{"compound": "CsO", "space_group": "Immm", "system": "S_O, 1 of 16 replaced", "method": "SevenNet-l3i5 (machine-learned potential)", "substitution energy E_sub [eV]": -0.1}
{"compound": "Sc2InN3", "space_group": "P-3m1", "system": "Pb substituting for In, under +3% of biaxial strain in the (0001) plane ({111} on the underlying cubic axes), 1 in 4", "method": "LDA", "substitution energy E_sub [eV]": 2.4}
{"compound": "W2Mo2S5Se3", "space_group": "Cm", "system": "In_Mo (next to 5 S and 1 Se), 1 of 4 replaced", "method": "MACE-MPA-0+D3(BJ) (machine-learned potential)", "substitution energy E_sub [eV]": 3.8}
{"compound": "TaMo3S8", "space_group": "P-6m2", "system": "As_S (site 4 of 4), 1 of 24 replaced", "method": "SevenNet-l3i5 (machine-learned potential)", "remark": "doubtful: it includes the strain energy of another functional's geometry", "substitution energy E_sub [eV]": 1.3}
{"compound": "YSc4N5", "space_group": "R-3m", "system": "O_N (site 2 of 3), 1 of 15 replaced", "method": "MACE-MPA-0 (machine-learned potential)", "substitution energy E_sub [eV]": -3.4}
{"compound": "α-RbAlF4", "space_group": "P4/mbm", "system": "Zn substituting for Al, 1 in 4", "method": "MACE-MPA-0+D3(BJ) (machine-learned potential)", "substitution energy E_sub [eV]": 7.4}
{"compound": "Sr2HfZrO6", "space_group": "I4/m", "system": "La_Sr, 1 of 6 replaced", "method": "revPBE", "remark": "doubtful: it includes the strain energy of another functional's geometry", "substitution energy E_sub [eV]": 0.9}
{"compound": "In2CO", "space_group": "P3m1", "system": "Cl_O, 1 of 9 replaced", "method": "r²SCAN", "substitution energy E_sub [eV]": 2.2}
{"compound": "α2-Ti3Al", "system": "Fe_Al, 1 of 6 replaced", "method": "LDA", "remark": "doubtful: it includes the strain energy of another functional's geometry", "substitution energy E_sub [eV]": 1.7}
{"compound": "Sn2S3Se", "space_group": "P3m1", "system": "Bi_Se, 1 of 4 replaced", "method": "r²SCAN", "remark": "doubtful: it includes the strain energy of another functional's geometry", "substitution energy E_sub [eV]": 1.8}
{"compound": "cubic SiAs2", "system": "Se_As, 1 of 16 replaced", "method": "PBEsol", "substitution energy E_sub [eV]": -0.1}
{"compound": "TaWMoN3", "space_group": "P3m1", "system": "Hf_W, 1 of 4 replaced", "method": "PBEsol", "remark": "doubtful", "substitution energy E_sub [eV]": -3.7}
{"compound": "InGa2PAs2", "space_group": "P3m1", "system": "Cd_Ga (next to 1 As and 3 P), 1 of 8 replaced", "method": "PW91", "remark": "doubtful: it includes the strain energy of another functional's geometry", "substitution energy E_sub [eV]": 0.8}
{"compound": "Al3PAs2", "space_group": "Imm2", "system": "C_P, 1 of 5 replaced", "method": "LDA", "substitution energy E_sub [eV]": 2.3}
{"compound": "Ge2Sb4SeTe7", "space_group": "P1", "system": "Cd_Sb (site 3 of 4), 1 of 8 replaced", "method": "rVV10", "substitution energy E_sub [eV]": -0.2}
{"compound": "δ-Pd2Al3", "space_group": "P-3m1", "system": "Zn substituting for Al (6-fold site), 1 in 18", "method": "PET-OMAD-S (machine-learned potential)", "substitution energy E_sub [eV]": 0.7}
{"compound": "WSeTe", "space_group": "P3m1", "system": "Nb_W (site 1 of 4), 1 of 12 replaced", "method": "optB88-vdW", "substitution energy E_sub [eV]": -1.4}
{"compound": "ZnTlGaO4", "space_group": "R3m", "system": "F_O (next to 1 Ga), 1 of 16 replaced", "method": "SevenNet-l3i5 (machine-learned potential)", "substitution energy E_sub [eV]": -1.1}
{"compound": "K2ZrO3", "space_group": "Pnma", "system": "Ba_K, 1 of 8 replaced", "method": "MACE-MPA-0+D3(BJ) (machine-learned potential)", "substitution energy E_sub [eV]": -0.6}
{"compound": "WSiC2", "space_group": "P3m1", "system": "P_C (next to 4 Si), 1 of 16 replaced", "method": "PET-MAD-S 1.6 (machine-learned potential)", "substitution energy E_sub [eV]": 0.9}
{"compound": "Cr3Ga", "space_group": "Pm-3n", "system": "Mn_Cr, 1 of 24 replaced", "method": "r²SCAN", "remark": "doubtful", "substitution energy E_sub [eV]": 0.2}
{"compound": "SnSi3", "space_group": "P3m1", "system": "Sb substituting for Sn, 1 in 9", "method": "LDA", "remark": "doubtful: it includes the strain energy of another functional's geometry", "substitution energy E_sub [eV]": 0.4}
{"compound": "stannite Cu2ZnGeSe4", "system": "Mg_Cu, 1 of 8 replaced", "method": "PET-OMat-S (machine-learned potential)", "substitution energy E_sub [eV]": -1.4}
{"compound": "Pb2MgSeTe2", "space_group": "P3m1", "system": "Tl_Pb (next to 6 Te), 1 of 8 replaced", "method": "MACE-MPA-0 (machine-learned potential)", "substitution energy E_sub [eV]": 0.3}
{"compound": "Zr2InC MAX phase", "space_group": "P63/mmc", "system": "B_C, 1 of 8 replaced", "method": "PBE", "remark": "doubtful: it includes the strain energy of another functional's geometry", "substitution energy E_sub [eV]": 1.1}
{"compound": "Si6Ge5Sn", "space_group": "P3m1", "system": "B_Si (site 3 of 6), 1 of 18 replaced", "method": "PET-OMat-S (machine-learned potential)", "substitution energy E_sub [eV]": 0.8}
{"compound": "Ge2SSe", "space_group": "Pmn21", "system": "Sn_Ge (next to 3 S), 1 of 16 replaced", "method": "LDA", "remark": "doubtful: it includes the strain energy of another functional's geometry", "substitution energy E_sub [eV]": -0.4}
{"compound": "MgZnSnGeO6", "space_group": "R3", "system": "In_Zn, 1 of 4 replaced", "method": "PBEsol", "substitution energy E_sub [eV]": 1.2}
{"compound": "MgZn5O6", "space_group": "Cm", "system": "Sn_Zn (site 1 of 5), 1 of 15 replaced", "method": "PBEsol", "substitution energy E_sub [eV]": 1.3}
{"compound": "Ga4AlB3N8", "space_group": "Pmm2", "system": "Ge_Ga (site 2 of 3), 1 of 8 replaced", "method": "PBE", "substitution energy E_sub [eV]": 2.6}
{"compound": "S", "space_group": "P3221", "system": "Bi_S, 1 of 27 replaced", "method": "r²SCAN", "remark": "doubtful: it includes the strain energy of another functional's geometry", "substitution energy E_sub [eV]": 0.3}
{"compound": "Na2Re2AsP", "space_group": "P4mm", "system": "S substituting for P, under +3% of biaxial strain in the (001) plane, 1 in 4", "method": "PBE", "substitution energy E_sub [eV]": 0.4}